Simulation summary

## H6MnSc2 (space group Fm-3m)
r2SCAN results
maximum local moment m_max: 0.24 μB
saturation magnetization: 0.11 T
abs(P(EF)): 59 %
magnetic energy difference ΔE = E_other − EFM (lowest-energy other order): 25.1 meV per magnetic atom